Calculated properties

CaNaCs2F6 in Fm-3m, pressure: 6 GPa by HSE12s (remark: without LO-TO splitting) -> highest optical phonon frequency at Γ 458 cm⁻¹